At the PET-MAD-S 1.6 (machine-learned potential) level, YScN$_2$ (P4/mmm, #123) shows a V/N of 13.1 Å³/atom.
According to PET-OMat-S (machine-learned potential), ordered Sn$_{0.25}$Ge$_{0.125}$Si$_{0.625}$ (Cmm2, #35) has a bulk modulus of 66 GPa.
According to GGA-PBE, TaNbSe$_3$ (P2$_1$/m, #11) (at 6 GPa) has a D(E) averaged from about 0.2 eV below to about 0.2 eV above E$_F$ of 0.396 states/eV per atom.
At the GGA-PBE level, NaHgSb (P6$_3$/mmc, #194) (remark: doubtful: the smearing may have much effect on the result) shows a transverse sound velocity v$_t$ of the polycrystalline aggregate of 1.222 km/s and an elastic Debye temperature θ$_D$ of 130.4 K.